{"formula": "the gas-phase dissociation Rh(O2CH)3 → Rh(O2CH)2 + O2CH", "xc": "B2GP-PLYP-D3(BJ)//ωB97X-D3(BJ)", "remark": "not checked against measurements", "BDE(0 K) [eV]": 3.14}